{"compound": "TlAu3O6", "space_group": "C2/m", "method": "HISS", "theoretical Eg^dir [eV]": 3.484, "directional harmonic mean hole mass ⟨1/mh*⟩⁻¹ [mₑ]": 1.229}
{"compound": "Hf2Zr2SnS10", "space_group": "C2/m", "method": "HSE06+D3(BJ)", "theoretical Eg^dir [eV]": 1.994, "directional harmonic mean hole mass ⟨1/mh*⟩⁻¹ [mₑ]": 0.812}
{"compound": "ZrBrCl", "space_group": "R3m, no. 160", "system": "ultrathin sheet, 3 layers", "method": "HSE06+D3(BJ)", "theoretical Eg^dir [eV]": 1.411, "directional harmonic mean hole mass ⟨1/mh*⟩⁻¹ [mₑ]": 0.405}
{"compound": "Ga3BN2P2(11-20) surface", "space_group": "P3m1, no. 156", "system": "5.0 Å film", "method": "GGA-PBEsol", "theoretical Eg^dir [eV]": 1.034}
{"compound": "GaAlTe3(0 1 0) surface", "space_group": "Cc, no. 9", "system": "18.9 Å film", "method": "HSE06", "theoretical Eg^dir [eV]": 1.734}
{"compound": "Cd4SnSe5", "space_group": "I4/mmm", "system": "(100) surface, 8.0 Å film", "method": "HSE06", "theoretical Eg^dir [eV]": 1.826}
{"compound": "Ca4GeS5", "system": "(100) film, about 9 Å thick (on the ordered crystal's own axes), with Pb for the outermost Ca", "method": "AM05", "theoretical Eg^dir [eV]": 1.706}
{"compound": "NaMoO3F", "space_group": "P21/m", "method": "HSE06@PBE", "theoretical Eg^dir [eV]": 5.118}
{"compound": "GaAl2N3", "system": "slab cut parallel to the (010) plane, about 14 Å thick ({110} on the underlying cubic axes), with B for the outermost Al", "method": "HSEsol", "theoretical Eg^dir [eV]": 3.233}
{"compound": "Re2SSeTe2", "space_group": "P-1", "method": "HISS", "theoretical Eg^dir [eV]": 1.501, "directional harmonic mean hole mass ⟨1/mh*⟩⁻¹ [mₑ]": 0.538}
{"compound": "Fr2Se", "space_group": "Fm-3m, no. 225", "method": "HSE06", "theoretical Eg^dir [eV]": 2.667}
{"compound": "CaHe2ZrF6", "space_group": "Fm-3m, no. 225", "method": "HSE06", "theoretical Eg^dir [eV]": 9.305}
{"compound": "CaCu2Si", "space_group": "R-3m", "system": "(11-20) surface, 4.1 Å film", "method": "HSE06", "remark": "doubtful", "theoretical Eg^dir [eV]": 0.447}
{"compound": "UPb2TeO8", "space_group": "P2_1/c, no. 14", "method": "HSE06", "theoretical Eg^dir [eV]": 3.682}
{"compound": "Te2As2S", "space_group": "R-3m", "method": "HSE12s", "theoretical Eg^dir [eV]": 1.032}
{"compound": "BaGaAlTe4", "system": "slab cut parallel to the (100) plane, about 8 Å thick (on the ordered crystal's own axes), with S for the outermost Te", "method": "HSE06", "theoretical Eg^dir [eV]": 3.025}